{"formula": "TlBiInF7", "sg": "Cm", "xc": "DFT-HSE06", "computed direct band gap [eV]": 4.97}
{"formula": "LuRhO₃ perovskite", "xc": "DFT-HSE06", "computed direct band gap [eV]": 2.82, "measured": "band gap 2.2 eV"}
{"formula": "cubic perovskite RbHgF3", "sg": "Pm-3m", "xc": "DFT-PBE", "computed direct band gap [eV]": 2.71}
{"formula": "rhombohedral CsOsCl₆", "sg": "#148", "xc": "DFT-HSE06", "computed direct band gap [eV]": 2.50, "theoretical density [g/cc]": 3.52}
{"formula": "tetragonal Li₅OCl₃", "sg": "#123", "xc": "DFT-HSE06", "computed direct band gap [eV]": 6.86}
{"formula": "tetragonal Ba₂Zn₃As₂O₂", "sg": "#139", "xc": "DFT-HSE06", "computed direct band gap [eV]": 1.15}
{"formula": "LiB6", "sg": "F-43m", "xc": "DFT-PBE", "computed direct band gap [eV]": 1.44}
{"formula": "orthorhombic PbLuO₂F", "sg": "#62", "xc": "DFT-HSE06", "computed direct band gap [eV]": 3.90}
{"formula": "orthorhombic perovskite sodium zinc fluoride", "xc": "DFT-HSE06", "computed direct band gap [eV]": 6.39}
{"formula": "monoclinic KSi₂As₃", "sg": "#12", "xc": "DFT-r2SCAN", "computed direct band gap [eV]": 1.19}
{"formula": "BaZrTeSe2", "sg": "Pnma", "xc": "DFT-HSE06", "computed direct band gap [eV]": 0.56}
{"formula": "OsRhSb5Se", "sg": "P1", "xc": "DFT-HSE06", "computed direct band gap [eV]": 0.33}
{"formula": "Cs5AuSn4", "sg": "Cm", "xc": "DFT-HSE06", "computed direct band gap [eV]": 1.05}
{"formula": "rhombohedral MgZnTeSe", "sg": "#160", "xc": "DFT-HSE06", "computed direct band gap [eV]": 2.54}
{"formula": "monoclinic BiIrOS₂", "sg": "#12", "xc": "DFT-HSE06", "computed direct band gap [eV]": 1.62}
{"formula": "orthorhombic Rb₂Be₃(CN₂)₄", "sg": "#21", "xc": "DFT-HSE06", "computed direct band gap [eV]": 5.10}
{"formula": "rhombohedral LiAc₂TaO₆", "sg": "#148", "xc": "DFT-r2SCAN", "computed direct band gap [eV]": 4.81}
{"formula": "triclinic Ir₃Se₂I₅", "sg": "#2", "xc": "r²SCAN+D4", "computed direct band gap [eV]": 0.94}
{"formula": "monoclinic Ag₂HgO₂", "sg": "#12", "xc": "DFT-HSE06", "computed direct band gap [eV]": 1.52}
{"formula": "monoclinic YMnFeO₄", "sg": "#12", "xc": "DFT-r2SCAN", "computed direct band gap [eV]": 0.60}
{"formula": "orthorhombic NaBiO₂", "sg": "#43", "xc": "DFT-HSE06", "computed direct band gap [eV]": 2.46}
{"formula": "monoclinic TiAs₂S₅", "sg": "#5", "xc": "DFT-HSE06", "computed direct band gap [eV]": 0.73}
{"formula": "tetragonal K₂MgCrF₆", "sg": "#123", "xc": "DFT-HSE06", "computed direct band gap [eV]": 4.05, "theoretical density [g/cc]": 3.22}
{"formula": "Tl3Bi2O4I3", "sg": "P4/mmm", "xc": "DFT-HSE06", "computed direct band gap [eV]": 2.24}